amorphous InGaZnO4 generated with a cooling rate of 3 K/ps, O atom (bonded to 3 In and 1 Ga; 3.88 Å from the defect) at interstitial H (charge +1; as a hydroxyl; nearest metals Ga at 2.5 Å, Ga at 2.6 Å, In at 2.6 Å, In at 2.7 Å and In at 2.7 Å) by r2SCAN meta-GGA (remark: such values missed their lab check; a learned potential made the glass) → ¹⁷O C_Q 4.39 MHz, quadrupolar asymmetry 0.43